According to DFT (r2SCAN), Pb2Mg2SeTe3 (Pmmm) has a formation energy per atom of -0.73 eV per atom.